1. alpha-Al2O3 (R-3c), C on Al's site next to La on Al's site, charge 0, spin 1/2, about C1 symmetry, nucleus: La with 10 O at 2.11 to 2.97 Å, part of the defect, 3.17 Å from the atom with the most spin: HSE06 (remark: the isotropic part lacks core polarization) ¹³⁹La A-tensor principal component (smallest in magnitude) 2.26 MHz, principal ¹³⁹La hyperfine coupling of second-largest magnitude 2.89 MHz, largest-magnitude principal value of the ¹³⁹La hyperfine tensor 7.91 MHz
2. hexagonal La$_2$O$_3$, pair made of an Al-on-La substitution and an Al-on-La substitution, charge +1, spin 1/2, about C1 symmetry, nucleus: La with 7 O at 2.31 to 2.75 Å, 2.75 Å from the atom with the most spin: HSE06 (remark: the isotropic part lacks core polarization) ¹³⁹La A-tensor principal component (smallest in magnitude) -29.2 MHz, principal ¹³⁹La hyperfine coupling of second-largest magnitude -29.3 MHz, largest-magnitude principal value of the ¹³⁹La hyperfine tensor 31.5 MHz
3. monoclinic ZrO$_2$, pair made of a La-on-Zr substitution and a N-on-O substitution, charge +1, spin 1/2, on the O site with 3 Zr at a mean 2.09 Å, about C1 symmetry, nucleus: La with 6 O at 2.24 to 2.44 Å and 1 N at 2.94 Å, part of the defect, 2.94 Å from the atom with the most spin: HSE06 (remark: the isotropic part lacks core polarization) ¹³⁹La A-tensor principal component (smallest in magnitude) 0.40 MHz, principal ¹³⁹La hyperfine coupling of second-largest magnitude -2.08 MHz, largest-magnitude principal value of the ¹³⁹La hyperfine tensor -3.75 MHz